Crystal, Space group, Case, Functional, Remark, Formation energy [eV/atom]
Hf3VS8, -, nanosheet, PET-OMat-S (machine-learned potential), -, -1.35
Nb4C3N, Pm-3m, -, DFT-PBE, doubtful: it includes the strain energy of another functional's geometry, -0.71
ordered AlP0.5As0.5, R3m, -, WC, -, -0.53
Bi2CoAlO6, Pmm2, -, DFT (LDA), not the ground state; doubtful: it includes the strain energy of another functional's geometry, -1.67
W3MoSe6Te2, P-6m2, -, DFT-r2SCAN, doubtful: it includes the strain energy of another functional's geometry, -0.50
ordered In0.5Ga0.5As0.5P0.5, Pmm2, -, DFT-PBE, -, -0.28
WGeSi, Pm, -, DFT-PBEsol, doubtful: it includes the strain energy of another functional's geometry, -0.21
KYHf2Se6, Amm2, -, DFT-PBE, doubtful: it includes the strain energy of another functional's geometry, -1.26